DFT results

[HSE06] monoclinic Al3Ga2Sb2As3 [Cm]: lowest optical phonon at the zone centre (negative if imaginary) = 57.43 cm⁻¹
[PET-MAD-S 1.6 (machine-learned potential)] tetragonal Ba2IrO4 [I4/mmm]: lowest optical phonon at the zone centre (negative if imaginary) = 98.80 cm⁻¹
[PBEsol] tetragonal Nb4TaMo3 [P4/mmm]: lowest optical phonon at the zone centre (negative if imaginary) = 51.26 cm⁻¹, resistivity from phonons at 300 K (in the basal plane) = 6.666 μΩ cm, resistivity from phonons at 300 K (along c) = 9.399 μΩ cm, electron-phonon coupling constant λ = 0.362, electrons' mean free path at 300 K = 9.876 nm
[HSE06] cubic Zr3TaC [Pm-3m], lattice parameters set to Ti3TaC values: lowest optical phonon at the zone centre (negative if imaginary) = 185.6 cm⁻¹
[PBEsol] hexagonal Fr6Se2IBr [P-6m2], -2% isotropic strain within the (0001) plane: lowest optical phonon at the zone centre (negative if imaginary) = -27.88 cm⁻¹, mean electronic relative permittivity = 3.618, long-wavelength refractive index (mean over directions) = 1.902
[PET-OMat-S (machine-learned potential)] orthorhombic FeMn3B2 [Fmm2], -1% isotropic strain within the (001) plane: lowest optical phonon at the zone centre (negative if imaginary) = 230.4 cm⁻¹
[r²SCAN] cubic CuSnBi [F-43m]: lowest optical phonon at the zone centre (negative if imaginary) = 73.10 cm⁻¹
[GFN1-xTB (tight binding)] trigonal TiPt2Se6 [P-3m1], under 8 GPa pressure: lowest optical phonon at the zone centre (negative if imaginary) = -42.50 cm⁻¹
[PBEsol] Fe5Ni [P4/mmm], +3% uniaxial strain along [001] (remark: not the ground state): lowest optical phonon at the zone centre (negative if imaginary) = 80.44 cm⁻¹
[HSE06] tetragonal Li4Co [I4/m]: lowest optical phonon at the zone centre (negative if imaginary) = 126.0 cm⁻¹
[r²SCAN] monoclinic MgCu2In2S5 [Cm], +4.5% isotropic strain within the (010) plane: lowest optical phonon at the zone centre (negative if imaginary) = 50.79 cm⁻¹
[r2SCAN+rVV10] PbClI [Pnma]: lowest optical phonon at the zone centre (negative if imaginary) = 12.55 cm⁻¹
[PBEsol] tetragonal MgHgGe2As4 [I-4], +2.4% axial strain in the [001] direction: lowest optical phonon at the zone centre (negative if imaginary) = 37.85 cm⁻¹
[PET-OMAD-S (machine-learned potential)] hexagonal InGaBP3 [P63mc], -2% isotropic strain within the (0001) plane: lowest optical phonon at the zone centre (negative if imaginary) = 36.88 cm⁻¹
[PBEsol] CsNaH2 [R3m]: lowest optical phonon at the zone centre (negative if imaginary) = 46.69 cm⁻¹, mean electronic relative permittivity = 3.606, long-wavelength refractive index (mean over directions) = 1.899, birefringence (extraordinary less ordinary index) = 0.067
[r²SCAN] orthorhombic Zr5Sn [Cmmm]: lowest optical phonon at the zone centre (negative if imaginary) = 103.1 cm⁻¹